Simulation summary

r²SCAN gives Ag2Zn3Al2 (space group No. 12) a colour CIELAB (L*) of 92, a colour CIELAB (a*) of -1, a colour CIELAB (b*) of 4 and a colour CIELAB (C*) of 4.
r²SCAN predicts that LaNiCu2Zn (space group No. 44) has a colour CIELAB (L*) of 81, a colour CIELAB (a*) of 0.00, a colour CIELAB (b*) of 1 and a colour CIELAB (C*) of 1.
r²SCAN predicts that ScTa2Ir9 (space group P4/mmm) has a colour CIELAB (L*) of 78, a colour CIELAB (a*) of -1, a colour CIELAB (b*) of -5 and a colour CIELAB (C*) of 5.
r²SCAN predicts that LuRuGa2 (space group No. 11) has a colour CIELAB (L*) of 77, a colour CIELAB (a*) of -1, a colour CIELAB (b*) of 5 and a colour CIELAB (C*) of 5.
r²SCAN predicts that CaRh2 (space group No. 194) has a colour CIELAB (L*) of 81, a colour CIELAB (a*) of 1, a colour CIELAB (b*) of 0.00 and a colour CIELAB (C*) of 1.
r²SCAN predicts that MgCu2Al5 (space group No. 71) has a colour CIELAB (L*) of 89, a colour CIELAB (a*) of 0.00, a colour CIELAB (b*) of -3 and a colour CIELAB (C*) of 3.
r²SCAN predicts that Cu13Al3 (space group Amm2) has a colour CIELAB (L*) of 83, a colour CIELAB (a*) of 13, a colour CIELAB (b*) of 10 and a colour CIELAB (C*) of 16.
r²SCAN gives Ba3AuGa (space group Fmmm) a colour CIELAB (L*) of 75, a colour CIELAB (a*) of -2, a colour CIELAB (b*) of 4 and a colour CIELAB (C*) of 4.
r²SCAN gives La3AgZn3 (space group No. 44) a colour CIELAB (L*) of 85, a colour CIELAB (a*) of -1, a colour CIELAB (b*) of 5 and a colour CIELAB (C*) of 5.
r²SCAN gives Nb2VIr9 (space group No. 123) a colour CIELAB (L*) of 84, a colour CIELAB (a*) of 1, a colour CIELAB (b*) of 0.00 and a colour CIELAB (C*) of 1.
r²SCAN gives La3Zn8Al3 (space group Immm) a colour CIELAB (L*) of 83, a colour CIELAB (a*) of -1, a colour CIELAB (b*) of 1 and a colour CIELAB (C*) of 2.
r²SCAN gives MoRh5Pt6 (space group Immm) a colour CIELAB (L*) of 90, a colour CIELAB (a*) of 0.00, a colour CIELAB (b*) of 1 and a colour CIELAB (C*) of 1.
r²SCAN predicts that Ni2Ga3 (space group No. 164) has a colour CIELAB (L*) of 75, a colour CIELAB (a*) of -1, a colour CIELAB (b*) of 0.00 and a colour CIELAB (C*) of 1.
r²SCAN predicts that ScTiCu4Ga2 (space group No. 123) has a colour CIELAB (L*) of 69, a colour CIELAB (a*) of 7, a colour CIELAB (b*) of -3 and a colour CIELAB (C*) of 7.
r²SCAN predicts that Y3RuCu (space group No. 59) has a colour CIELAB (L*) of 79, a colour CIELAB (a*) of 0.00, a colour CIELAB (b*) of -1 and a colour CIELAB (C*) of 1.
r²SCAN gives Hf2ZnAl5 (space group No. 55) a colour CIELAB (L*) of 76, a colour CIELAB (a*) of -3, a colour CIELAB (b*) of -5 and a colour CIELAB (C*) of 6.